Simulation summary

perovskite SrTiO3 with 1 Mg for Ti and 2 La for Sr in 4 formula units, lowest arrangement found, stress-free, space group P1, pseudocubic axes a ≤ b ≤ c / r²SCAN+rVV10 (remark: not checked against measurements; the cell is polar, so this may be a frozen ferroelectric's response; omits the quantum motion that keeps real SrTiO3 non-polar; includes local shifts around the defects) / ionic polarization from formal charges: 9.1 μC/cm²
MoOCl2 on the Si-terminated (110) surface of Mo3Si / detailed balance with unit sticking on r²SCAN+rVV10//rev-vdW-DF2 (remark: the same calculation in rev-vdW-DF2 missed its lab check on binding energies; some starts fell apart, so it may be short-lived) / log10 of the desorption rate constant in s⁻¹ (200 °C): -20.5 / log10 of the desorption rate constant in s⁻¹ (300 °C): -13.6 / log10 of the desorption rate constant in s⁻¹ (400 °C): -8.9
sublimation 2 Zn(C4H7O2)2(s) → Zn2C16H28O8(g) (C4H7O2 has SMILES CC(C)C(=O)[O-]), chain structure, space group P21, 4 formula units per primitive cell / r²SCAN+rVV10//rev-vdW-DF2 (remark: the same calculation in rev-vdW-DF2 missed its lab check on differences between like compounds; the volume may be wrong, to judge by measurements) / static sublimation energy (no vibrations): 254.9 kJ/mol / sublimation enthalpy at 298 K (estimated as the static energy minus 2RT): 249.9 kJ/mol
diamond cubic elemental silicon, manganese interstitial, charge +2, spin 5/2, about Td symmetry, nucleus: Si with 4 Si at 2.35 Å, 4.82 Å from the atom with the most spin, mean of 4 alike / DFT-HSE06 / net spin on the atom (in its Voronoi cell): 0.018 electrons / net s spin on the atom (in its PAW sphere): 0.001 electrons / net p spin on the atom (in its PAW sphere): 0.007 electrons / net d spin on the atom (in its PAW sphere): 0.001 electrons
antipolar orthorhombic (Pbca) HfO2 with Sr on 3.12% of the cation sites and compensating vacancies on 1.56% of the O sites, clamped to the polar phase's (111) plane at 0% biaxial strain, in its own lowest orientation, one quasi-random Hf31SrO63 cell / DFT-PBEsol (remark: not checked against measurements) / shortest edge of the pseudocubic cell: 5.012 Å / middle edge of the pseudocubic cell: 5.071 Å / longest edge of the pseudocubic cell: 5.237 Å
bilayer of α-In2Se3-type In2S3 (fourfold side down) on α-In2Se3-type In2S3 (fourfold side up) in AcBbA BaAcB stacking, atomic planes listed from the bottom, A/B/C for anions and a/b/c for cations / optB86b-vdW (remark: not checked against measurements; a layer's own planes slip at some shifts, so it may keep its form only by symmetry) / valence band maximum relative to the vacuum above: -7.154 eV / conduction band minimum relative to the vacuum above: -6.208 eV
SiH2(NHtBu)2 adsorbed on bare Cu(111), adsorbed without dissociation, 0.67/nm² / r²SCAN+rVV10 / net Bader charge on the adsorbate: 0.00 e / work function change on adsorption: -1.15 eV
Rh [Fm-3m], free-standing 2.2 nm thick (111) film, 10 atomic layers / PBEsol + non-self-consistent spin-orbit coupling on rescaled r²SCAN geometries (remark: functionals differ widely on its moments) / density of states at the Fermi level: 1.42 states/(eV atom)